crystal; symmetry; case; functional; remark; energy of cleavage [J m⁻²]
rhombohedral Ta2Mo2O11; R-3m, #166; atomically thin sheet, 1L; PBE+D3(BJ); -; 0.5
LiBiCl2Br2; Cmmm; sheet, 5 layers; PBEsol+D3(BJ); -; 0.4
BN; P-6m2; sheet, 2 layers; LDA; -; 0.2
rhombohedral YCl; R-3m, #166; atomically thin sheet, 1L; LDA; -; 0.2
monoclinic CrCl3; -; atomically thin sheet, 1L; LDA; doubtful: it includes the strain energy of another functional's geometry; 0.1
ScBiSb2Se3Te3; Pm; sheet, 2 layers; PET-MAD-S 1.6+D3(BJ) (machine-learned potential); -; 0.3
monoclinic ordered Hf0.5Zr0.5Se2; P21/m, #11; atomically thin sheet, 1L; PET-OMat-S+D3(BJ) (machine-learned potential); -; 0.4
hexagonal InS; P63/mmc, #194; atomically thin sheet, number of layers: 2; MACE-MPA-0+D3(BJ) (machine-learned potential); -; 0.3
monoclinic BiSb3S3Te3; Cm, #8; atomically thin sheet, 1L; LDA; -; 0.4
β-GaS; P63/mmc; sheet, 4 layers; LDA; -; 0.1
HfSnSe3Te; Cm; sheet, 2 layers; PBE+D3(BJ); -; 0.4
β-HfNI; -; atomically thin sheet, 1L; PBE+D3(BJ); -; 0.4